Simulation summary

r2SCAN with semicore states gives an O atom (bonded to 2 Ga and 1 Zn at 1.82 to 2.00 Å) in gallium zinc oxide (amorphous, 5 Ga per 1 Zn) (pristine, quenched model 6) (remark: such values missed their lab check; a learned potential made the glass) a quadrupole coupling C_Q of ¹⁷O of 5.78 MHz. r²SCAN predicts that (100) cleavage with Cd replacing Cu atoms at the fracture plane in Cu (space group Fm-3m) (1 Cd per 4 primitive in-plane unit cells (planar density 3.92 × 10¹⁴ cm⁻²), electrically neutral cell, cleaved between layers initially 1.79 Å apart, Cd on the relaxed fracture surface) has a work function (of the face with Cd) of 4.4 eV.